Simulation summary

Formula	Symmetry	System	Functional	Remark	Result
h-BN	-	silicon substitutional on boron, at the measured lattice, charge +1, atom: B with 3 N at 1.43 to 1.53 Å, 2.7 Å from the defect	PBEsol ΔSCF on r2SCAN geometries	such values missed their lab check, which had only other elements	B 1s core-level binding energy shift from the defect-free crystal 1.54 eV
4H-SiC	-	carbon self-interstitial paired with a boron substitutional on silicon, 4H polytype, charge -1, on the Si site with 4 C at 1.88 to 1.89 Å, atom: B with 3 C at 1.48 to 1.61 Å, part of the defect	HSE06 ΔSCF on r2SCAN geometries	such values missed their lab check, which had only other elements	B 1s BE shift referenced to the boron-on-silicon defect with charge -1 -0.55 eV
hydroxylated α-Al2O3(0001), with 15.3 bridging OH per nm²	-	B atom (in B2H5; bonded to 4 H and B) of the adsorbed product of the step O-H* + B2H6 → O-B2H5* + H2, coverage 0.73 per nm²	PBEsol ΔSCF on r2SCAN+rVV10 geometries	not checked against measurements; the product may have lower forms	ΔEB(B 1s) relative to B coordinated by 4 H and one B in B2H6 gas -2.88 eV
bare m-HfO2(-111) surface	-	B atom (bonded to 4 H and B; one of 2 alike) of intact adsorbed B2H6, coverage 0.76 per nm²	HSE06 ΔSCF on r2SCAN+rVV10 geometries	not checked against measurements; at best metastable, as a reacted form is lower	ΔEB(B 1s) relative to B coordinated by 4 H and one B in B2H6 gas -0.71 eV
wurtzite GaN	#186	fluorine at an interstitial site paired with a boron substitutional on gallium, charge -1, atom: B with 1 F at 1.37 Å and 3 N at 1.63 Å, part of the defect	PBEsol ΔSCF on r2SCAN geometries	such values missed their lab check, which had only other elements	B 1s BE shift referenced to the boron-on-gallium defect with charge 0 -0.17 eV
c-Si	-	boron at an interstitial site, charge -1, atom: B with 4 Si at 1.94 to 2.10 Å, part of the defect	PBEsol ΔSCF on r2SCAN geometries	such values missed their lab check, which had only other elements; one k-point can split like atoms by about 0.3 eV	B 1s BE shift referenced to the boron-on-silicon defect with charge -1 -0.49 eV
bare RuAl(110)	-	B atom (bonded to 3 Cl) of intact adsorbed BCl3, coverage 1.00 per nm²	PBEsol ΔSCF on r2SCAN+rVV10 geometries	not checked against measurements; at best metastable, as a reacted form is lower	ΔEB(B 1s) relative to B bound to 3 Cl in BCl3(g), with the adsorbate-free work function φ added to the Fermi-referenced EB -3.46 eV
2H-AlN	-	nitrogen vacancy paired with a boron substitutional on aluminum, charge -1, atom: B with 2 N at 1.54 to 1.55 Å and 2 Al at 2.30 to 2.38 Å, part of the defect	r2SCAN ΔSCF	such values missed their lab check, which had only other elements	B 1s BE shift referenced to the boron-on-aluminum defect with charge 0 -2.42 eV; initial-state term of ΔEB(B 1s) (reference: B on the Al site, defect charge 0) -1.92 eV; B 1s XPS shift due to final-state effects (referenced to boron substituting for aluminum in the 0 charge state) -0.50 eV
clean amorphous InGaZnO4 surface	-	B atom (in BCl2; bonded to 2 Cl, and to O of the surface) of reacted BCl3 (split into BCl2 (on O and Zn) and Cl (on Ga)), coverage 0.86 per nm²	r2SCAN ΔSCF on r2SCAN+rVV10 geometries	not checked against measurements; one small patch, and a learned potential made the glass; other products may be lower	B 1s BE shift from B with 3 bonded Cl neighbors in BCl3 vapor -1.05 eV; initial-state part of BE(B 1s) − BE(1s of B bonded to 3 Cl in BCl3 gas) -0.21 eV; B 1s BE shift due to final-state effects, referenced to B with 3 bonded Cl neighbors in BCl3 vapor -0.84 eV
α-quartz SiO2	-	boron at an interstitial site, charge +3, atom: B with 4 O at 1.50 to 1.51 Å, part of the defect	HSE06 ΔSCF on r2SCAN geometries	such values missed their lab check, which had only other elements	B 1s BE shift referenced to the boron-on-silicon defect with charge -1 7.21 eV
bare W(110) slab	-	B atom (bonded to 3 Cl, and to 3 W of the surface) of intact adsorbed BCl3, coverage 0.88 per nm²	RPBE ΔSCF on r2SCAN+rVV10 geometries	not checked against measurements; at best metastable, as a reacted form is lower	ΔEB(B 1s) relative to B bound to 3 Cl in BCl3(g), with the adsorbate-free work function φ added to the Fermi-referenced EB -3.25 eV
bare, unpassivated NiSi(010) (space group No. 62, Pnma setting, b shortest)	-	B atom (bonded to 3 Cl, and to Si of the surface) of intact adsorbed BCl3, coverage 0.89 per nm²	PBEsol ΔSCF on r2SCAN+rVV10 geometries	not checked against measurements; the thin slab distorts; the surface is metastable, as it has a lower form; at best metastable, as a reacted form is lower	ΔEB(B 1s) relative to B bound to 3 Cl in BCl3(g), with the adsorbate-free work function φ added to the Fermi-referenced EB -3.76 eV
amorphous Si3N4 surface with 4.3 NH2 and 4.3 NH groups per nm²	-	B atom (bonded to 3 Cl, and to N of the surface) of intact adsorbed BCl3, coverage 0.86 per nm²	HSE06 ΔSCF on r2SCAN+rVV10 geometries	not checked against measurements; one small patch, and a learned potential made the glass; the surface is metastable, as it has a lower form	B 1s BE shift from B with 3 bonded Cl neighbors in BCl3 vapor -3.75 eV
diamond-cubic Ge	#227	hydrogen at an interstitial site paired with a substitutional boron dopant, at the measured lattice, charge 0, atom: B with 1 H at 1.31 Å and 3 Ge at 2.12 to 2.13 Å, part of the defect	HSE06 ΔSCF on r2SCAN geometries	such values missed their lab check, which had only other elements; one k-point can split like atoms by about 0.3 eV	B 1s BE shift referenced to the boron-on-germanium defect with charge -1 0.44 eV
Ru(0001) surface with a 1/4 ML p(2×2) oxygen adlayer in hcp hollow sites	-	B atom (bonded to 4 H and B, and to Ru of the surface) of intact adsorbed B2H6, coverage 0.99 per nm²	PBEsol ΔSCF on r2SCAN+rVV10 geometries	not checked against measurements; at best metastable, as a reacted form is lower	B 1s core-electron binding energy shift (ΔCEBE) from B attached to 4 H and another B in an isolated B2H6 molecule, with the adsorbate-free slab's work function added -1.81 eV
Mo(110) with half a monolayer of O adsorbed at three-fold hollows in a (2×1) pattern	-	B atom (in BH2; bonded to 2 H, and to O of the surface) of reacted B2H6 (split into B2H5 (on Mo and O) and H (on Mo)), coverage 0.89 per nm²	RPBE ΔSCF on r2SCAN+rVV10 geometries	not checked against measurements; other products may be lower	B 1s core-electron binding energy shift (ΔCEBE) from B attached to 4 H and another B in an isolated B2H6 molecule, with the adsorbate-free slab's work function added -2.12 eV
bare Ir(111)	-	B atom (in BCl2; bonded to 2 Cl, and to 2 Ir of the surface) of the adsorbed product of the step BCl3 → BCl2* + Cl*, coverage 0.98 per nm²	r2SCAN ΔSCF on r2SCAN+rVV10 geometries	not checked against measurements; the product may have lower forms	ΔEB(B 1s) relative to B bound to 3 Cl in BCl3(g), with the adsorbate-free work function φ added to the Fermi-referenced EB -4.53 eV; boron 1s chemical shift (initial-state part, relative to boron bonded to 3 Cl in BCl3 vapour, after adding the work function of the surface without adsorbates) -1.03 eV; core-hole relaxation component of the boron 1s binding energy shift relative to B bonded to 3 Cl in an isolated BCl3 molecule, vacuum-aligned by adding the work function of the adsorbate-free slab -3.50 eV
diamond (C)	-	single vacancy paired with a substitutional boron dopant, charge +1, atom: B with 3 C at 1.54 Å, part of the defect	PBEsol ΔSCF on r2SCAN geometries	such values missed their lab check, which had only other elements; less sure, as charge may have moved towards the hole	B 1s BE shift referenced to the boron-on-carbon defect with charge -1 3.08 eV